adsorbate-free (111) surface of CoSi2 with Si/Co/Si as its top three atomic layers, surface Co atom (bonded to 7 Si, and to Hf of the adsorbate; 0.6 Å below the adsorbate-free surface's top heavy atom; one of 3 alike) beside reacted HfI4 (split into HfI3 (on Co and Si) and I (on Co and Si)), coverage 0.91 per nm²; r2SCAN+rVV10 (remark: other products may be lower); smallest bonded Co–Si distance 2.25 Å; length of the longest cobalt–silicon bond 2.37 Å; surface–adsorbate Co–Hf bond length 2.91 Å